Relaxed structures from a DFT study of an O vacancy near the interface of amorphous Al2O3 on monolayer MoS2

They can include metastable forms and reference structures, such as a clean host or a free molecule. Learned potentials proposed many of the starting structures, and made any amorphous part.

A periodic cell (Al60H8Mo16O94S32), relaxed in r2SCAN+rVV10:
210
Lattice="12.6898 0 0 0 10.9897 0 0 0 19.6064" pbc="T T T"
S 4.783 0.431 1.503
S 7.96 0.434 1.497
S 11.138 0.439 1.512
S 0.03 3.198 1.51
S 3.215 3.203 1.503
S 6.374 3.186 1.483
S 9.553 3.181 1.488
S 4.783 5.941 1.49
S 7.958 5.931 1.483
S 11.134 5.941 1.495
S 1.615 5.955 1.514
S 0.03 8.673 1.542
S 3.197 8.684 1.523
S 6.365 8.681 1.499
S 9.549 8.686 1.49
S 1.63 0.428 1.561
Mo 7.961 2.276 3.045
Mo 6.368 5.015 3.044
Mo 9.549 5.014 3.041
Mo 7.961 7.77 3.04
Mo 1.631 2.29 3.064
Mo 4.797 2.272 3.053
Mo 11.134 2.275 3.063
Mo 0.031 5.033 3.063
Mo 3.207 5.032 3.058
Mo 1.616 7.768 3.089
Mo 4.792 7.761 3.067
Mo 11.118 7.764 3.065
Mo 0.02 10.514 3.083
Mo 3.216 10.51 3.087
Mo 6.373 10.512 3.06
Mo 9.546 10.511 3.059
S 4.801 0.447 4.627
S 7.96 0.448 4.611
S 11.12 0.45 4.628
S 1.61 0.46 4.615
S 0.043 3.197 4.608
S 3.222 3.205 4.608
S 6.378 3.189 4.608
S 9.543 3.191 4.61
S 1.616 5.934 4.635
S 4.796 5.93 4.62
S 7.958 5.933 4.585
S 11.116 5.93 4.612
S 0.01 8.678 4.638
S 3.213 8.674 4.643
S 6.383 8.678 4.616
S 9.531 8.679 4.615
H 2.068 10.291 6.606
H 8.56 6.411 6.762
H 9.003 1.09 6.914
H 3.348 1.91 7.324
O 11.513 3.129 7.272
O 2.38 2.232 7.37
O 2.393 10.518 7.486
O 9.505 1.151 7.731
O 11.817 6.153 7.734
O 8.707 6.476 7.721
O 10.722 8.737 7.667
O 12.455 0.263 7.793
O 4.866 1.667 7.78
O 0.897 8.493 7.885
Al 11.259 1.61 8.011
O 6.818 4.189 7.998
O 4.047 4.429 8.051
O 1.234 4.938 8.053
Al 12.168 4.44 8.161
Al 10.403 7.141 8.209
Al 12.153 9.49 8.231
Al 1.426 0.947 8.255
Al 0.908 6.733 8.311
O 2.886 7.184 8.316
Al 5.431 3.232 8.393
Al 2.413 3.701 8.411
O 4.704 9.521 8.422
Al 2.655 8.982 8.474
Al 7.295 5.699 8.617
O 5.787 6.767 8.58
Al 5.334 0.236 8.684
Al 4.135 6.043 8.752
O 6.999 0.708 9.123
O 0.624 2.378 9.229
Al 8.749 1.052 9.39
Al 5.67 8.355 9.372
O 2.434 0.73 9.698
O 10.82 1.562 9.757
O 11.72 4.353 9.884
O 10.269 6.823 9.914
O 0.376 6.903 10.018
O 12.181 9.562 10.025
O 2.84 3.426 10.1
O 5.436 3.04 10.193
O 2.293 9.274 10.242
O 9.466 10.605 10.16
O 7.749 5.821 10.325
O 7.021 8.966 10.261
O 4.992 0.191 10.485
O 3.883 5.793 10.514
Al 1.822 2.118 10.627
O 8.167 2.192 10.643
Al 11.944 2.698 10.66
Al 11.675 5.937 10.745
Al 11.218 10.873 10.778
Al 6.364 1.551 10.854
O 4.776 8.206 10.887
Al 0.707 8.444 10.911
Al 3.269 10.767 10.939
Al 4.177 4.095 11.114
Al 8.357 9.701 11.124
Al 9.096 6.754 11.329
O 12.645 0.813 11.365
Al 3.564 7.176 11.634
O 0.703 2.941 11.815
Al 6.989 5.24 11.797
Al 5.759 9.575 11.753
O 9.318 8.438 11.863
O 10.723 3.062 12.045
O 7.182 10.79 12.005
O 2.709 1.305 12.115
Al 8.982 2.745 12.071
O 10.364 5.775 12.084
O 1.903 7.546 12.136
O 5.468 4.604 12.31
O 0.014 5.341 12.266
O 12.2 8.073 12.34
O 4.044 9.998 12.418
O 10.713 10.454 12.504
O 5.992 1.91 12.622
O 3.028 4.02 12.632
O 7.847 3.936 12.688
O 7.891 6.419 12.758
Al 0.823 1.24 12.863
Al 1.149 4.091 13.098
Al 11.084 4.508 13.083
Al 0.591 6.807 13.141
Al 10.699 8.755 13.072
O 8.924 1.433 13.215
O 6.339 8.643 13.187
O 4.147 6.758 13.321
Al 7.199 0.872 13.626
Al 3.323 2.336 13.613
Al 10.432 0.695 13.703
Al 6.216 3.442 13.696
O 1.489 10.665 13.684
Al 3.232 10.448 13.853
Al 3.527 5.225 14.027
O 12.115 1.189 14.09
O 1.6 2.497 14.131
Al 8.253 5.338 14.114
O 1.7 5.519 14.153
Al 5.04 8.029 14.17
O 12.319 3.979 14.315
O 9.775 4.396 14.314
O 4.461 3.502 14.496
O 9.578 8.271 14.488
O 3.823 0.912 14.66
O 12.222 6.785 14.673
O 6.989 2.24 14.833
O 6.691 4.874 14.816
Al 7.616 8.763 14.762
O 7.063 10.526 14.807
O 3.781 9.132 14.919
O 11.811 9.388 14.879
Al 0.371 10.589 15.041
O 9.89 0.071 15.214
Al 0.031 2.463 15.389
O 6.151 7.862 15.504
Al 0.18 5.279 15.674
O 8.605 6.181 15.729
O 3.772 5.488 15.832
Al 10.259 6.765 15.769
Al 10.041 3.975 16.048
Al 12.667 8.017 15.984
Al 10.144 9.438 16.034
O 1.286 9.255 16.099
O 0.644 0.911 16.234
O 10.936 2.448 16.249
Al 4.549 3.95 16.262
Al 4.191 1.053 16.408
O 11.138 5.306 16.409
O 8.361 9.249 16.44
O 0.804 3.749 16.483
Al 2.997 9.151 16.497
Al 7.146 2.383 16.597
Al 7.228 5.141 16.603
O 1.091 6.639 16.633
Al 7.185 10.639 16.646
Al 9.969 1.028 16.685
O 3.477 2.631 16.837
O 8.467 3.755 16.795
O 11.029 7.993 16.77
O 5.847 0.943 16.884
O 8.277 1.067 17.15
O 6.036 3.72 17.068
Al 2.761 6.242 17.125
Al 5.698 7.708 17.197
O 3.12 10.81 17.22
O 3.762 7.771 17.32
O 10.668 10.612 17.488
Al 2.093 3.449 17.621
Al 1.464 0.409 17.683
O 6.464 6.288 17.691
O 6.057 9.427 17.689
H 11.476 10.466 18.024
O 2.739 4.914 18.225
H 5.496 9.895 18.317
O 1.594 1.994 18.563
O 0.403 10.376 18.558
H 0.571 9.716 19.233
H 0.991 2.109 19.313

A periodic cell (Al120H16Mo32O187S64, charge +2), relaxed in HSE06+D3(BJ):
419
Lattice="12.6898 10.9897 0 -12.6898 10.9897 0 0 0 19.6064" pbc="T T T"
S 0.436 7.419 1.542
S 3.62 12.924 1.541
S 5.2 15.67 1.549
S -4.319 4.677 1.558
S -1.145 4.672 1.564
S 2.011 4.669 1.586
S 5.193 4.672 1.57
S -5.91 7.429 1.563
S -2.748 7.435 1.558
S 3.619 7.407 1.555
S 6.784 7.421 1.577
S -10.66 10.173 1.612
S -7.493 10.173 1.578
S -4.33 10.172 1.571
S -1.194 10.173 1.577
S 2.036 10.163 1.56
S 5.211 10.161 1.557
S 8.373 10.167 1.583
S 11.515 10.17 1.616
S -9.081 12.921 1.583
S -5.914 12.922 1.572
S -2.746 12.923 1.574
S 0.403 12.94 1.616
S 6.793 12.921 1.552
S 9.958 12.916 1.581
S -4.327 15.669 1.573
S -1.151 15.678 1.571
S 2.013 15.677 1.571
S -2.745 18.425 1.584
S 0.436 18.429 1.578
S 3.613 18.417 1.567
S 0.407 1.936 1.655
Mo -2.734 3.771 3.106
Mo 0.425 3.782 3.144
Mo 3.609 3.763 3.116
Mo -7.492 6.503 3.098
Mo -4.325 6.507 3.094
Mo -1.152 6.514 3.083
Mo 2.022 6.515 3.096
Mo 5.194 6.501 3.108
Mo -9.067 9.247 3.119
Mo 0.414 9.25 3.077
Mo 3.623 9.241 3.085
Mo -5.906 9.256 3.112
Mo -2.75 9.258 3.116
Mo 6.783 9.255 3.115
Mo 9.943 9.256 3.141
Mo -10.662 12.015 3.133
Mo -7.495 12.007 3.115
Mo -4.331 12.003 3.109
Mo -1.166 11.998 3.118
Mo 2.029 12.015 3.081
Mo 5.2 12.004 3.08
Mo 8.362 12.007 3.109
Mo 11.522 11.998 3.147
Mo -5.913 14.751 3.114
Mo -2.736 14.76 3.11
Mo 0.431 14.77 3.126
Mo 3.615 14.751 3.087
Mo 6.78 14.75 3.094
Mo -4.327 17.495 3.115
Mo -1.15 17.505 3.109
Mo 2.028 17.505 3.107
Mo 0.425 20.245 3.135
S -4.328 4.677 4.637
S -1.167 4.717 4.641
S -5.909 7.416 4.64
S -2.733 7.418 4.631
S 0.429 7.431 4.624
S 3.606 7.425 4.638
S -10.66 10.167 4.643
S -1.151 10.162 4.646
S 2.012 10.159 4.566
S 5.187 10.179 4.632
S -2.746 12.926 4.641
S 0.442 12.917 4.642
S 3.623 12.913 4.606
S 6.768 12.923 4.636
S 9.937 12.941 4.648
S -1.155 15.69 4.64
S 2.041 15.669 4.641
S 5.195 15.658 4.632
S 3.622 18.401 4.646
S 0.432 1.94 4.677
S 2.027 4.699 4.657
S 5.194 4.676 4.652
S 6.773 7.421 4.653
S -7.486 10.173 4.654
S -4.327 10.174 4.658
S 8.353 10.183 4.665
S 11.53 10.166 4.683
S -9.07 12.926 4.652
S -5.91 12.92 4.654
S -4.324 15.661 4.653
S -2.738 18.403 4.657
S 0.443 18.405 4.657
H 2.123 10.546 6.569
H -4.082 6.523 6.692
H -10.438 10.76 6.739
H -4.079 17.717 6.827
H 9.112 11.558 7.117
H -3.319 13.168 7.13
O -1.105 3.398 7.216
H 3.378 13.2 7.297
O 2.417 13.501 7.305
O -1.215 14.504 7.265
O 2.301 2.501 7.548
O 2.387 10.802 7.463
H -9.422 13.192 7.453
O -4.005 6.666 7.641
O -0.937 6.456 7.699
O -2.02 9.038 7.687
O -10.296 10.885 7.689
O 9.428 12.25 7.697
O 4.89 12.924 7.835
O -7.87 13.045 7.762
O -0.891 17.573 7.767
O -3.992 17.753 7.787
O -0.339 0.571 7.926
O 0.825 8.833 7.916
O -0.252 11.576 7.867
O -3 12.709 7.908
O -2.045 20.08 7.906
Al -1.576 1.937 7.962
O -5.912 15.528 7.955
O 6.731 15.457 7.99
Al -0.527 15.84 8.032
O 1.215 16.281 7.954
O 2.891 18.478 8.032
Al -0.593 4.75 8.149
O 3.979 4.785 8.05
O 1.163 5.258 8.073
O 3.959 15.664 8.055
O 0.903 19.879 8.072
Al -2.366 7.437 8.162
Al 1.454 12.21 8.166
Al 0.97 18.074 8.22
Al 0.805 7.067 8.308
O 2.796 7.507 8.286
Al -0.615 9.824 8.256
Al -1.175 13.09 8.266
Al -2.354 18.455 8.301
Al -0.581 20.823 8.344
Al 1.294 1.245 8.426
Al 2.374 4.069 8.392
O -6.936 7.08 8.417
Al -9.884 9.258 8.445
O -7.932 9.878 8.371
Al 5.363 14.509 8.42
Al -7.308 14.61 8.374
Al 2.288 14.937 8.385
Al -5.445 5.983 8.547
Al 2.598 9.294 8.482
O 4.625 9.828 8.466
O 5.69 7.056 8.592
Al -7.316 11.615 8.593
Al -5.483 17.028 8.617
Al 4.123 17.332 8.553
Al 5.319 11.501 8.748
Al 4.04 6.397 8.753
O 0.589 13.703 9.013
Al -6.763 8.719 9.121
O -5.679 12.142 9.051
Al 5.668 8.68 9.328
O 6.999 11.931 9.261
O 0.482 2.603 9.379
Al -3.958 12.459 9.381
Al 8.784 12.497 9.441
O -5.164 9.142 9.452
O -2.221 2.279 9.562
O 7.259 9.147 9.634
O 2.322 12.026 9.684
O -0.949 15.797 9.776
O -0.998 4.693 9.881
O -2.524 7.066 9.854
O 0.279 7.235 10.017
O -0.551 9.899 10.049
O -10.584 11.841 10.016
O -1.711 13.032 10.047
O 0.527 18.177 9.995
O 2.766 3.75 10.085
O -3.13 11.084 10.117
O 2.633 14.703 10.094
O -2.425 18.055 10.055
O 5.333 14.391 10.239
O -7.285 14.51 10.189
O -0.476 20.798 10.188
O -5.075 6.088 10.274
O -10.068 8.963 10.294
O 2.308 9.523 10.274
O 9.484 11.048 10.329
O -7.717 11.78 10.344
O -5.009 17.08 10.339
O 3.855 17.209 10.346
O 3.777 6.209 10.523
O 4.86 11.543 10.52
Al -0.996 3.008 10.644
Al 1.541 13.34 10.608
O -4.537 13.617 10.624
Al -0.879 17.332 10.605
Al 1.71 2.535 10.697
Al -1.11 6.264 10.726
Al -4.322 9.973 10.709
O 8.02 13.515 10.712
Al 0.881 19.757 10.725
O -7.451 8.666 10.77
Al 8.082 10.104 10.785
Al -1.373 11.287 10.825
Al -6.324 12.991 10.771
Al -1.024 14.424 10.839
Al 0.621 8.764 10.913
Al 3.143 11.127 10.941
Al 6.274 12.839 10.895
O 4.924 8.569 10.953
Al 4.004 15.426 11.005
Al 4.038 4.5 11.126
Al 11.074 10.835 11.095
Al -9.24 11.573 11.084
Al -3.725 7.051 11.228
Al -8.906 7.789 11.204
Al -3.789 18.11 11.309
O 0.217 11.978 11.397
O -0.655 1.211 11.544
Al 3.476 7.663 11.6
Al -5.858 5.541 11.749
O -3.496 8.768 11.686
O 8.874 8.832 11.711
O -5.518 10.963 11.677
O 0.464 14.341 11.794
Al -5.866 16.537 11.79
O 0.532 3.192 11.868
Al -6.943 9.967 11.899
O 6.982 11.006 11.905
O -2.148 3.494 12.027
Al 5.535 9.938 11.991
O -2.26 15.009 12
O -2.422 6.202 12.098
O -9.871 12.861 12.133
Al 8.853 14.036 12.133
Al -3.835 14.202 12.098
O 1.786 7.901 12.154
O 2.583 12.645 12.154
O -0.239 16.84 12.238
O -0.102 5.672 12.276
O -0.609 8.404 12.327
O -8.69 10.441 12.334
O 5.234 16.068 12.339
O 5.302 4.938 12.353
O 3.824 10.292 12.439
O 0.873 19.491 12.416
O -1.972 10.788 12.496
O 2.92 15.289 12.519
O 2.836 4.443 12.622
O -6.627 13.196 12.569
O -2.402 17.942 12.618
O -4.934 6.746 12.656
O 7.718 6.749 12.732
O 5.935 13.199 12.669
O 7.658 15.236 12.672
O -5.016 15.296 12.747
O 10.668 10.3 12.773
Al 0.45 1.646 12.92
Al -2.185 9.048 12.877
Al 0.782 12.53 12.951
O 3.932 18.356 12.956
Al 0.986 4.446 13.123
Al -1.76 4.886 13.072
Al 0.463 7.161 13.145
Al 9.966 8.689 13.082
Al 1.062 15.428 13.092
O -6.442 8.995 13.247
O 8.864 12.589 13.155
O -3.761 12.824 13.161
Al -1.772 16.28 13.226
O 4.022 7.161 13.276
Al 0.56 18.095 13.302
O 6.146 9.027 13.389
O -11.36 11.147 13.634
Al 3.227 13.695 13.59
Al 3.654 16.615 13.64
Al 3.122 2.76 13.703
Al -2.316 11.977 13.707
Al 7.123 12.217 13.698
Al -5.475 12.32 13.663
Al -6.649 14.805 13.74
Al 6.111 14.765 13.745
Al -9.613 10.844 13.775
Al 10.292 11.755 13.776
Al 3.113 10.792 13.91
O 1.386 11.043 13.86
O 1.756 16.929 13.856
Al 3.397 5.624 13.969
Al -4.568 5.723 14.047
O -0.719 12.679 14.026
O 1.388 2.852 14.141
Al -7.806 8.352 14.142
O 1.472 13.906 14.12
O -0.808 1.487 14.191
O 1.544 5.863 14.197
Al -4.673 16.76 14.179
O -0.543 4.334 14.322
O -3.089 4.732 14.276
Al 4.862 8.306 14.319
O -0.491 15.513 14.331
O -3.188 8.674 14.39
O 4.351 14.865 14.446
O -3.098 15.924 14.365
O 4.267 3.902 14.531
O -8.994 12.263 14.606
O 3.765 12.256 14.61
O -0.571 7.193 14.689
O 9.229 8.612 14.668
Al -5.179 9.138 14.727
O -5.678 10.93 14.724
O 6.572 16.257 14.746
O -0.537 18.197 14.7
O -9.048 9.514 14.803
O -5.794 13.638 14.834
O 6.96 13.604 14.85
O -6.206 16.252 14.834
O 6.929 10.93 14.91
Al 7.389 9.184 14.962
O 3.618 9.473 14.986
O -0.962 9.826 15.063
Al -12.41 10.963 15.084
Al 0.329 10.922 15.232
O -2.924 11.455 15.211
O -1.042 20.853 15.245
O 9.667 11.435 15.339
Al -0.183 2.833 15.445
Al -0.158 13.872 15.361
O 3.827 17.102 15.419
O -6.677 8.279 15.479
O -4.223 6.601 15.624
Al 0.032 5.654 15.658
O 3.735 6.042 15.7
Al -2.564 7.164 15.703
O 5.974 8.256 15.666
Al -0.123 16.677 15.826
O -4.396 17.54 15.863
Al -2.825 4.375 16.021
Al -0.165 8.385 16.049
Al -2.626 9.828 16.014
Al -0.194 19.432 16.041
O 1.228 20.575 16.02
Al -2.895 15.362 16.067
Al -2.817 18.179 16.058
Al 10.013 9.885 16.232
O -1.944 13.868 16.206
Al 4.282 15.473 16.243
O 0.544 1.302 16.256
O -1.924 2.854 16.294
O -1.714 5.695 16.347
O 1.168 9.611 16.273
Al -8.607 12.41 16.338
O 0.503 12.356 16.265
Al 4.23 4.436 16.417
Al -9.765 9.563 16.418
O -4.429 9.629 16.372
Al 4.094 12.441 16.353
O 0.611 4.121 16.517
Al -5.631 5.54 16.529
O 0.579 15.151 16.519
O -1.825 16.721 16.488
Al 2.891 9.56 16.59
O 8.202 9.676 16.62
Al -5.603 11.013 16.596
Al -5.737 13.741 16.608
Al 6.978 13.803 16.618
O 3.292 13.962 16.643
O 0.966 17.963 16.619
O 3.272 2.922 16.734
O 0.956 6.975 16.672
Al -2.864 12.415 16.674
Al -5.743 16.473 16.657
Al 2.731 17.687 16.739
O -4.396 4.186 16.782
O -1.832 8.344 16.776
Al 7.041 11.08 16.776
O -6.961 12.284 16.814
Al 9.792 12.453 16.767
O -4.449 15.119 16.822
O 5.715 12.356 16.913
O 5.824 15.138 16.949
O -1.855 19.34 16.9
Al 2.665 6.653 17.003
O -6.898 15.053 17.047
O -4.556 12.441 17.123
Al -7.088 8.106 17.166
O -9.021 8.172 17.202
O -9.655 11.177 17.163
O 3.006 11.242 17.2
O 8.112 12.51 17.249
Al 5.522 8.088 17.349
O 3.603 8.161 17.407
O -2.145 11.034 17.491
Al 1.998 14.807 17.466
Al 1.939 3.739 17.557
O -6.348 6.678 17.64
O 10.495 11.079 17.645
O 3.009 16.209 17.613
O -6.703 9.803 17.676
Al -11.285 11.778 17.673
Al 1.393 11.891 17.703
O 6.205 6.609 17.781
O 5.882 9.815 17.813
O 2.919 5.14 17.85
H -1.363 10.928 18.059
H 11.338 10.952 18.116
H -7.175 10.238 18.39
O -12.316 10.722 18.544
O 1.545 2.344 18.587
H 5.465 10.21 18.584
O 1.599 13.47 18.564
O 0.33 10.961 18.67
H 0.598 10.259 19.257
H 0.624 21.208 19.316
H 1.007 2.354 19.401
H 1.054 13.506 19.37
